First-principles data

MACE-MPA-0 (machine-learned potential) run on Ni2CoPt6Mg3 [C2/m, #12] finished: lowest Γ-point phonon frequency excluding acoustic modes (imaginary reported as negative) = 58.17 1/cm